First-principles data

1. In$_{3}$Rh$_{2}$Y$_{2}$(010) slab in C2/m, no. 12, top layer In3Rh2Y2, then In3Rh2Y2: r2SCAN workfunction 3.98 eV
2. Bi$_{2}$Sc$_{2}$Ba$_{2}$S(101) slab in I4/mmm, no. 139, top layer a half layer of ScS, then Ba: r2SCAN+rVV10 workfunction 2.38 eV
3. ordered Hf$_{0.5}$Zr$_{0.5}$AuGa(10$\bar{1}$1) slab in P$\bar{6}$m2, no. 187, top layer a half layer of Au, then Zr: r2SCAN workfunction 4.03 eV
4. Al$_{2}$Ba$_{3}$Ge$_{2}$(011) slab in Immm, no. 71, top layer Ba, then Ge: r2SCAN workfunction 2.14 eV